## 3C-carborundum, Sc replacing C (Sc_C), charge +3, Sc relaxed off the site, like an interstitial beside a vacancy
HSE06 (partly with r2SCAN force constants) + T-matrix results
remark: not checked against measurements; the defect's scattering is probably a little low; a weak resonance can come from the cell's size; from a small supercell, whose images affect the defect strongly; rough, as an atom is too loosely held to be harmonic
phonon-scattering resonance frequency f_res: 1.3 THz